First-principles data

crystal	symmetry	theory	result
Fe$_6$Sr$_4$O$_{13}$	Iba2	r²SCAN+U	shortest Fe–O distance 1.84 Å; shortest Sr–O distance 2.48 Å
Sr5P8	C2/m	r²SCAN+rVV10	shortest P–P bond length 2.17 Å; shortest Sr–P distance 3.00 Å
ScPtP	Pnma	r²SCAN	shortest Pt–P distance 2.40 Å; shortest Sc–P distance 2.68 Å
KGaP4O12	C2/m, #12	r²SCAN	shortest P–O distance 1.47 Å; shortest Ga–O distance 1.93 Å; shortest K–O distance 2.75 Å
TeO$_3$	C2/m	r²SCAN+rVV10	shortest Te–O distance 1.94 Å
SrBr$_2$·H$_2$O	Pnma	r²SCAN	shortest O–H distance 0.97 Å; shortest Sr–O distance 2.66 Å; shortest H–Br distance 2.71 Å
MgHgO2	C2/c	r²SCAN	shortest Hg–O distance 2.01 Å; shortest Mg–O distance 2.09 Å
BiAsSe3	P21/m	r²SCAN+rVV10	shortest As–Se distance 2.45 Å; shortest Bi–Se distance 2.75 Å
SnZrO$_4$	Cmmm	r²SCAN	shortest Sn–O distance 2.06 Å; shortest Zr–O distance 2.09 Å
Ba2LuFeO6	Fm-3m, #225	r²SCAN+U	shortest Fe–O distance 1.89 Å; shortest Lu–O distance 2.18 Å; shortest Ba–O distance 2.88 Å
VTiO$_4$	Cm	r²SCAN+U	shortest V–O distance 1.73 Å; shortest Ti–O distance 1.90 Å
Er$_2$SrO$_4$	Pnma	r²SCAN	shortest Er–O distance 2.19 Å; shortest Sr–O distance 2.59 Å
La2Te5	Cmcm	r²SCAN+rVV10	shortest Te–Te bond length 3.16 Å; shortest La–Te distance 3.27 Å
K8TiAs4	Fd-3m	r²SCAN+rVV10	shortest Ti–As distance 2.55 Å; shortest K–Ti distance 3.29 Å; shortest K–As distance 3.43 Å
PtLaSbO$_6$	P312	r²SCAN	shortest Sb–O distance 2.00 Å; shortest Pt–O distance 2.02 Å; shortest La–O distance 2.44 Å
KNb4O5F	P4/mmm	r²SCAN	shortest Nb–O distance 2.08 Å; shortest Nb–F distance 2.20 Å; shortest K–F distance 2.94 Å